Within EAM (force field), trigonal Ag2 Cu1 Pt3 in P-3m1 (-2% uniaxial strain along [11-20]) is found to have a lowest zone-center optical phonon frequency (negative if imaginary) of 33.28 cm⁻¹.
Within DFT-PBEsol, WTi3C4 in Amm2 is found to have a lowest zone-center optical phonon frequency (negative if imaginary) of 119.3 cm⁻¹.
tetragonal Ge1 Ni1 Pd1 in P4/nmm was studied in DFT-HSE06, where its lowest zone-center optical phonon frequency (negative if imaginary) equals 105.1 cm⁻¹.
Within MACE-MPA-0 (machine-learned potential), Be5MgS4Te2 in P3m1 is found to have a lowest zone-center optical phonon frequency (negative if imaginary) of 45.94 cm⁻¹.